Computed values

At the r2SCAN meta-GGA level, CoGa₂Ir₂MnV₂ (P4̄m2, No. 115) shows a wavelength (dip in reflectance) of 630 nm and a reflectance (dip in reflectance) of 47 %. At the r2SCAN meta-GGA level, Ga₈MgPt₆ (R3̄, No. 148) shows a wavelength (dip in reflectance) of 660 nm and a reflectance (dip in reflectance) of 42 %. According to r2SCAN meta-GGA, Ca₃Cu₂Si₄ (C2/m, No. 12) has a wavelength (dip in reflectance) of 420 nm and a reflectance (dip in reflectance) of 36 %. According to r2SCAN meta-GGA, B₂₄LaY₃ (Cmmm, No. 65) has a wavelength (dip in reflectance) of 620 nm and a reflectance (dip in reflectance) of 6 %. According to r2SCAN meta-GGA, Ba6Au5Sb (Immm) has a wavelength (dip in reflectance) of 410 nm and a reflectance (dip in reflectance) of 20 %. According to r2SCAN meta-GGA, Au₃In₇La (R3̄c, No. 167) has a wavelength (dip in reflectance) of 420 nm and a reflectance (dip in reflectance) of 64 %. According to r2SCAN+rVV10, La6BiAs3P2 (C2/m) has a wavelength (dip in reflectance) of 530 nm and a reflectance (dip in reflectance) of 31 %. At the r2SCAN meta-GGA level, AuMn₂NNi (P4/mmm, No. 123) shows a wavelength (dip in reflectance) of 620 nm and a reflectance (dip in reflectance) of 46 %. At the r2SCAN+rVV10 level, Ba₃Pt₂Sb₃ (Cmcm, No. 63) shows a wavelength (dip in reflectance) of 390 nm and a reflectance (dip in reflectance) of 31 %. According to r2SCAN meta-GGA, Sc3Rh5B2 (P4/mbm) has a wavelength (dip in reflectance) of 440 nm and a reflectance (dip in reflectance) of 39 %. At the r2SCAN meta-GGA level, BCo₂PY (I4mm, No. 107) shows a wavelength (dip in reflectance) of 430 nm and a reflectance (dip in reflectance) of 34 %. According to r2SCAN meta-GGA, Ca₂GeZn₂ (C2/m, No. 12) has a wavelength (dip in reflectance) of 550 nm and a reflectance (dip in reflectance) of 48 %.